Simulation summary

Calculations on ZrPtCuAl (F$\bar{4}$3m) with HISS yield an average DOS within approximately ±0.2 eV of the Fermi level of 0.176 states/eV per atom and a ⟨v$_{F}$⟩ of 4.211 10⁵ m/s. With SevenNet-l3i5+D3(BJ) (machine-learned potential), we obtain for NbOIBr$_{2}$ (C2) (remark: without LO-TO splitting) an ω$_{max}$(Γ) of 608 cm⁻¹.